Simulation summary

Within r2SCAN, an O atom (bonded to 2 In and 1 Ga; 2.63 Å from the defect) at an O vacancy with one H 6.8 Å away (charge +1; as H on metal; the missing O was bonded to 2 In, 1 Ga and 1 Zn; the metals nearest to the vacant site are Zn at 1.9 Å, In at 1.9 Å, Ga at 2.3 Å, In at 2.5 Å and In at 3.4 Å) in amorphous In-Ga-Zn oxide (In:Ga:Zn = 3:2:1) (remark: such values missed their lab check; a learned potential made the glass; includes a lasting rearrangement of the glass) is found to have a ¹⁷O NMR quadrupolar coupling parameter C_Q of 5.28 MHz and an asymmetry parameter η of the electric field gradient tensor of 0.77. Within LAK on r²SCAN geometries, an O atom (neighbours Zn at 1.95 Å (which has 4 O), Zn at 2.00 Å (4 O), In at 2.10 Å (5 O), Zn at 2.45 Å (3 O); 3.34 Å from the defect) at an O vacancy (charge 0; the missing O was bonded to 1 In and 2 Zn; nearest metals Zn at 1.6 Å, Zn at 1.6 Å, In at 1.9 Å, Zn at 3.3 Å and Zn at 3.4 Å) in amorphous oxide of In and Zn in the atomic ratio 1:2 (remark: such values missed their lab check; a learned potential made the glass) is found to have a ¹⁷O NMR quadrupolar coupling parameter C_Q of -1.09 MHz and an asymmetry parameter η of the electric field gradient tensor of 0.66. An O atom (bonded to 3 In at 2.05 to 2.10 Å) in amorphous oxide of In and Ga in the atomic ratio 2:1 (no defects, quench #6) was studied in LAK on r²SCAN geometries (remark: such values missed their lab check; a learned potential made the glass), where its ¹⁷O NMR quadrupolar coupling parameter C_Q equals 3.86 MHz. Within LAK on r²SCAN geometries, an O atom (bonded to 1 In and 2 Ga at 1.83 to 2.10 Å) in amorphous oxide of In and Ga in the atomic ratio 1:2 (no defects, quench #4) (remark: such values missed their lab check; a learned potential made the glass) is found to have a ¹⁷O NMR quadrupolar coupling parameter C_Q of 5.53 MHz. An O atom (bonded to 3 In and 1 Ga; to 2 In and 1 Ga without the defect; 2.74 Å from the defect) at an O vacancy holding two H (charge 0; as two H on metals; the missing O was bonded to 3 Ga; nearest metals Ga at 1.6 Å, Ga at 2.1 Å, Ga at 2.4 Å, In at 3.3 Å and Ga at 3.4 Å) in amorphous oxide of In and Ga in the atomic ratio 1:1 was studied in r2SCAN (remark: such values missed their lab check; a learned potential made the glass; includes a lasting rearrangement of the glass), where its ¹⁷O NMR quadrupolar coupling parameter C_Q equals 2.91 MHz and its asymmetry parameter η of the electric field gradient tensor equals 0.33. An O atom (bonded to 1 Ga and 3 Zn; 3.06 Å from the defect) at an O vacancy holding one H (charge -1; as H on metal; the missing O was bonded to 2 Ga and 1 Zn; nearest metals Ga at 1.5 Å, Ga at 1.6 Å, Zn at 2.0 Å, Ga at 3.5 Å and Zn at 3.5 Å) in amorphous In-Ga-Zn-O (In:Ga:Zn = 1:3:2) was studied in r2SCAN (remark: such values missed their lab check; a learned potential made the glass; metals trap two of the electrons, and in HSE06 such forms are almost never as stable as charge +1; the sign means little, as η is near 1), where its ¹⁷O NMR quadrupolar coupling parameter C_Q equals 2.84 MHz and its asymmetry parameter η of the electric field gradient tensor equals 0.96. An O atom (bonded to 3 Ga; to 3 Ga and 1 Zn without the defect; 2.23 Å from the defect) at an O vacancy (charge 0; the missing O was bonded to 3 In and 1 Ga; nearest metals In at 1.7 Å, In at 2.3 Å, Ga at 2.5 Å, Ga at 2.8 Å and In at 2.8 Å) in amorphous In-Ga-Zn-O (In:Ga:Zn = 2:3:1) was studied in LAK on r²SCAN geometries (remark: such values missed their lab check; a learned potential made the glass; the sign means little, as η is near 1), where its ¹⁷O NMR quadrupolar coupling parameter C_Q equals -4.84 MHz. Within r2SCAN, an O atom (bonded to 4 Zn; 2.97 Å from the defect) at an O vacancy holding one H (charge +1; as H on metal; the missing O was bonded to 1 Ga and 3 Zn; nearest metals Zn at 1.7 Å, Zn at 2.1 Å, Zn at 2.2 Å, Ga at 3.0 Å and Zn at 3.4 Å) in amorphous oxide of Ga and Zn in the atomic ratio 1:5 (remark: such values missed their lab check; a learned potential made the glass) is found to have a ¹⁷O NMR quadrupolar coupling parameter C_Q of -1.32 MHz and an asymmetry parameter η of the electric field gradient tensor of 0.72. Within r2SCAN, an O atom (bonded to 3 In and 1 Zn; 3.96 Å from the defect) at interstitial H (charge -1; as a hydroxyl; nearest metals Ga at 2.7 Å, Zn at 2.7 Å, In at 2.8 Å, In at 3.0 Å and In at 3.2 Å) in amorphous In-Ga-Zn-O (In:Ga:Zn = 10:1:1) (remark: such values missed their lab check; a learned potential made the glass; it may ionize in a larger cell; metals trap two of the electrons, and in HSE06 such forms are almost never as stable as charge +1; includes a lasting rearrangement of the glass) is found to have a ¹⁷O NMR quadrupolar coupling parameter C_Q of -1.33 MHz and an asymmetry parameter η of the electric field gradient tensor of 0.75. An O atom (bonded to 2 Ga and 2 Zn at 1.89 to 2.05 Å) in amorphous oxide of Ga and Zn in the atomic ratio 2:1 (no defects, quench #8) was studied in r²SCAN with semicore states (remark: such values missed their lab check; a learned potential made the glass), where its ¹⁷O NMR quadrupolar coupling parameter C_Q equals -2.84 MHz. An O atom (bonded to 1 In and 2 Ga at 1.91 to 2.16 Å) in amorphous oxide of In and Ga in the atomic ratio 1:5 (no defects, quench #8) was studied in LAK on r²SCAN geometries (remark: such values missed their lab check; a learned potential made the glass), where its ¹⁷O NMR quadrupolar coupling parameter C_Q equals 5.05 MHz. An O atom (bonded to 4 In; 2.92 Å from the defect) at an O vacancy with one H 2.2 Å away (charge -1; as H on metal; the missing O was bonded to 1 In and 2 Ga; the metals nearest to the vacant site are Ga at 1.0 Å, Ga at 1.8 Å, In at 2.7 Å, In at 3.0 Å and Zn at 3.4 Å) in amorphous In-Ga-Zn-O (In:Ga:Zn = 2:1:1) was studied in HSE06 on r²SCAN geometries (remark: such values missed their lab check; a learned potential made the glass; metals trap two of the electrons, and in HSE06 such forms are almost never as stable as charge +1), where its ¹⁷O NMR quadrupolar coupling parameter C_Q equals 1.60 MHz.